First-principles data

[r2SCAN+U shifted to the HSE06 gap] monoclinic SrFeTeO6 in C2: refractive index at long wavelengths = 2.15, electronic permittivity = 4.62, refractive index at 589 nm = 2.12, birefringence at long wavelengths = 0.406, birefringence at 589 nm = 1.855, onset of direct absorption at 1 per μm = 1.71 eV
[DFT (r2SCAN)] monoclinic CuPdSe4 in C2/m: mean Bader charge (Cu) = 0.49 e, mean Bader charge (Pd) = 0.28 e, mean Bader charge (Se) = -0.19 e